Calculated properties

- trigonal W7HfN12 (space group P-31m, #162), (11-22) facet: r²SCAN specific surface energy 2.2 J/m²